Formula  Space group  Method  Compression modulus [GPa]
CrPbF6  R-3  DFT (PBEsol)  10